Calculated properties

Calculations on interstitial S at the Frank partial of interstitial type in Si (Fd-3m) (Burgers vector 1/3⟨111⟩, line along ⟨110⟩, fault plane (111), core structure: 5/7 ring, with every atom fourfold, one defect per 15.4 Å of line) with r2SCAN meta-GGA yield a d_min(S–X) in bulk, X = any neighboring atom, charge state 0 of 2.1 angstrom, a Löwdin partial charge of S in the bulk for the 0 charge state of -0.22 e and a V_rel in bulk (charge state 0) of 18.8 Å^3.